Computed values

We ran RPBE on rescaled r2SCAN geometries on a pair of substitutional copper (replacing aluminum) and interstitial oxygen atoms in aluminum (Fm-3m) (108-site supercell, pair distance 2.17 Å, no shared host neighbors, O coordinated to 3 Al) (remark: not checked against measurements; takes r2SCAN's k-mesh correction, which is too large for this functional) and found that its Eb (positive if bound) is -0.248 eV.

When a neutral V atom interacting with a neutral Pb atom in vacuum (lowest electronic state found, head-on collision, vs. center-of-mass energy) is calculated with scalar-relativistic ωB97M-V (remark: not checked against measurements; lacks spin-orbit coupling, which matters here), the minimum approach distance at an energy of 1 eV is 2.094 Å, the minimum approach distance at an energy of 3 eV is 1.953 Å, the minimum approach distance at an energy of 10 eV is 1.719 Å, the minimum approach distance at an energy of 30 eV is 1.459 Å and the minimum approach distance at an energy of 100 eV is 1.161 Å.

We ran harmonic transition-state theory on rev-vdW-DF2 on the reaction Ru(dmbd)(CO)3* → Ru(CO)3* + dmbd* on Ru(0001) (dmbd: 2,3-dimethylbutadiene) (remark: this method missed its lab check on barriers; a ligand is bound by another atom than usual; the path may rise further; only an estimate, as no saddle converged) and found that its lg(k_fwd/s⁻¹) at 200 °C is 0.3, its lg(k_fwd/s⁻¹) at 300 °C is 2.7 and its lg(k_fwd/s⁻¹) at 400 °C is 4.3.

We ran r2SCAN with semicore states on a Ga atom (bonded to 5 O at 1.86 to 2.12 Å) in amorphous In-Ga-Zn oxide (In:Ga:Zn = 3:1:2) (defect-free, quenched sample 6) (remark: such values missed their lab check; a learned potential made the glass; the sign means little, as η is near 1) and found that its ⁷¹Ga quadrupolar coupling constant C_Q is 10.0 MHz.

We ran PBEsol on wurtzite Ga0.75Sc0.25N alloyed with In at 2.08% of the cation sites (no applied stress, one SQS realization with cell contents Ga35Sc12InN48, uniformly poled (one domain)) (remark: the same calculation in r2SCAN+rVV10 missed its lab check) and found that its d33 is 9.2 pm/V, its d31 is -3.8 pm/V, its d15 is -3.7 pm/V and its substrate-clamped piezoelectric response d33,f along c is 5.77 pm/V.

We ran r2SCAN on InGaZnO4 (R3m) with Ge on 11.1% of the Ga sites (1.4×10²¹ cm⁻³) (crystal with Ga and Zn in separate layers, periodic array of neutral dopants, at the undoped r2SCAN lattice, no spin-orbit coupling) (remark: not checked against measurements) and found that its EF relative to the CB edge (undoped host, equal number of excess electrons, jellium countercharge) is 1.344 eV.

We ran rev-vdW-DF2//r2SCAN+rVV10 on AlMe3 adsorbed on fluorinated wurtzite ZnO(10-10), with 11.9 F per nm² (molecular adsorbate, areal density 0.75 nm⁻²) (remark: not checked against measurements; the surface is metastable, as it has a lower form; a bond of the surface opens) and found that its E_ads (vs. ½ Al2Me6) is -1.05 eV.

We ran PBEsol on polar orthorhombic HfO2 with Si substituting for 6.25% of the cations (zero external stress, single Hf30Si2O64 SQS cell, concerted ferroelectric switching via tetragonal geometry) (remark: the same calculation in r2SCAN+rVV10 missed its lab check; the tetragonal structure is distorted; real films switch at far lower fields) and found that its intrinsic coercive field for forward switching, from the steepest slope of the energy path is 10.8 MV/cm and its intrinsic coercive field from the maximum slope of the switching path, backward is 20.8 MV/cm.

When Rh on Al's site in α-Al2O3 (R-3c) (net spin 0 μB at charge 0 and 1 μB at charge -1) is calculated with HSE06 (remark: such energies were too low in their lab check), the photon energy of vertical emission on electron capture at charge 0, if radiative is 1.16 eV, the E_opt (vertical), electron photoionization to the conduction band from charge -1 is 4.33 eV, the classical (Franck-Condon) emission energy for radiative hole capture at charge -1 is 3.79 eV and the vertical valence-band-to-defect transition energy, initial charge 0 is 6.95 eV.

When a nearest-neighbor B_Si–C_Si pair in β-silicon nitride (P63/m) (charge +1, spin 1, about Cs symmetry, nucleus: N with 3 Si at 1.73 to 1.75 Å, 2.79 Å from the atom with the most spin, mean of 2 alike) is calculated with PBEsol on HSE06 geometries, the a_iso(¹⁴N) is 2.02 MHz, the b(¹⁴N) in A∥ = a + 2b is 1.98 MHz, the quadrupolar coupling constant CQ for nitrogen-14 is -1.72 MHz and the atomic spin population (Voronoi partitioning) is 0.070 electrons.

When gaseous MoCp(OH)2⁻ (triplet, anion of: (cyclopentadienyl)dihydroxomolybdenum) is calculated with ωB97M-V//ωB97X-D3(BJ), the electronic energy of the singlet state with respect to the triplet state is 0.17 eV.

We ran TASK on r2SCAN geometries on the F-43m SiGe host with indium incorporated at 0.926% of the silicon lattice positions (2.2×10²⁰ cm⁻³) (chemically ordered alloy, periodic neutral impurities, r2SCAN lattice of the undoped host, spin-orbit coupling neglected) (remark: the same calculation in HSE06 missed its lab check) and found that its computed dopant-induced band-gap change ΔEg between host-derived band edges is -0.052 eV.

When AlH(N(CH3)2)2 adsorbed on Al-terminated Al3Ta(110) is calculated with r2SCAN+rVV10//rev-vdW-DF2 (remark: the same calculation in rev-vdW-DF2 missed its lab check on binding energies), the Gibbs adsorption energy within the harmonic approximation at 200 °C and 10 Pa is -1.74 eV, the Gibbs adsorption energy within the harmonic approximation at 300 °C and 10 Pa is -1.42 eV and the Gibbs adsorption energy within the harmonic approximation at 400 °C and 10 Pa is -1.11 eV.

We ran binary-encounter-Bethe (BEB) theory on Hartree-Fock orbitals with an ωB97M-V threshold on gaseous CoCl (name: cobalt monochloride) (remark: not checked against measurements; its ionization threshold is unsure; Hartree-Fock's electronic state may differ from DFT's) and found that its total electron ionization cross section at 10 eV is 0.177 Å², its total electron ionization cross section at 12 eV is 0.508 Å², its total electron ionization cross section at 15 eV is 1.56 Å², its total electron ionization cross section at 20 eV is 3.09 Å², its total electron ionization cross section at 30 eV is 4.97 Å² and its total electron ionization cross section at 50 eV is 6.37 Å².

We ran rev-vdW-DF2 on Mg in place of one Pd atom in the top plane of the Pd(100) surface (remark: this method missed its lab check on pure metals) and found that its Mg-for-Pd substitution energy vs. solid magnesium and palladium is -2.16 eV and its E_segr from a like site at 3.9 Å depth to this site (negative if exothermic) is -0.02 eV.

We ran r2SCAN on a neutral W vacancy in W2C (P-31m) (remark: not checked against measurements) and found that its formation energy referenced to bulk W is 1.42 eV.

We ran harmonic transition-state theory on RPBE//rev-vdW-DF2 on SiI3CH2CHCH2* dissociation into CH2CHCH2* and SiI3* on the Ni/Si-terminated NiSi(111) surface and found that its lg(k_fwd/s⁻¹) at 200 °C is 1.0, its lg(k_fwd/s⁻¹) at 300 °C is 3.4, its lg(k_fwd/s⁻¹) at 400 °C is 5.0, its base-10 logarithm of the per-site reverse rate constant in s⁻¹ at 300 °C and unit coverages is -6.7 and its log10 of the reaction probability per gas-surface collision at 300 °C is -13.5.

We ran r2SCAN on a Ga atom (bonded to 4 O; 2.47 Å from the defect) at interstitial H (charge -1; as a hydroxyl; nearest metals Zn at 2.3 Å, Zn at 2.4 Å, Ga at 2.5 Å, In at 2.7 Å and In at 3.0 Å) in amorphous mixed oxide of indium, gallium and zinc in the atomic proportions 1:2:1 (remark: not checked against measurements; a learned potential made the glass; metals trap two of the electrons, and in HSE06 such forms are almost never as stable as charge +1; without the cell's charged background, about 0.2 eV higher per unit of positive charge; with the core hole its sign may differ) and found that its initial-state ΔBE(Ga 1s) vs. the Ga mean in the defect-free film is -0.30 eV and its defect-induced initial-state shift in the Ga 1s binding energy of the same atom is 0.13 eV.

We ran PBE0-D3(BJ)//ωB97X-D3(BJ) on gaseous RuO(N(CH3)2)F3 and found that its singlet–triplet gap (ET − ES) is 32.0 kJ mol⁻¹.

We ran r2SCAN on Co at the coincidence interface of Ir(111) with N-terminated TiN(111) (one solute atom per 1.02 nm², matched at 16:13 surface cells, rotated by 13.9°, TiN strained by 0.8% and 0.8%) (remark: not checked against measurements; an idealized interface, with no sites tried inside the TiN) and found that its surface segregation energy, substitutional solute in bulk Ir to the Ir fracture surface, negative if bound is -1.55 eV.

When the gas-phase reaction between MoOF4 and HI yielding the addition product Mo(OH)F4I is calculated with ωB97M-V//ωB97X-D3(BJ) (remark: not checked against measurements), the H(TS) − H(separated reactants) at 298 K on the singlet (S = 0) surface is 126.8 kJ mol⁻¹.

We ran ωB97X-D3(BJ) on the transition state of the gas-phase silylation Ir(acac)(cod) + Si2H6 → Ir(SiH3)(cod) + SiH3OC(CH3)(CHC(CH3)(O)) (singlet path, step 2 of 2; acac: acetylacetonate, cod: 1,5-cyclooctadiene) and found that its silicon–oxygen distance for the bond that the reaction forms is 1.75 Å and its MBO(Si–O) for the bond formed during the reaction is 0.79.

We ran DD-PBE0 on HSE06 geometries on the point defect Zn_In in IGZO (P2/m) (Ga and Zn ordered in rows, charge 0, spin 1/2, on the In site with 6 O at a mean 2.19 Å, about C2h symmetry, nucleus: Ga with 5 O at 1.87 to 2.17 Å, 3.89 Å from the atom with the most spin, mean of 2 alike) and found that its e²qQ/h for ⁶⁹Ga is 8.38 MHz and its atomic spin population (Voronoi partitioning) is 0.000 electrons.

When the reaction SiH2Cl2(g) → SiHCl2* + H* (dissociative adsorption) at the two atoms of one dimer (bare Si and bare Si) on clean Si(001)-(2×1) with one As atom in the nearest equivalent top-layer site not bonded to the reaction site (2.36 nm² supercell) is calculated with transition-state theory on rev-vdW-DF2//r2SCAN+rVV10 (remark: r2SCAN+rVV10 missed its lab check on barriers), the log10 of the number of barrier crossings per second per free site from the gas at 1 Torr, 400 °C is 1.7, the log10 of the number of barrier crossings per second per free site from the gas at 1 Torr, 600 °C is 1.6, the log10 of the number of barrier crossings per second per free site from the gas at 1 Torr, 800 °C is 1.6, the log10 of the number of barrier crossings per second per free site from the gas at 1 Torr, 1000 °C is 1.7, the log10(k/s⁻¹) from the adsorbed state at 400 °C is 10.4 and the log10(k/s⁻¹) from the adsorbed state at 600 °C is 10.8.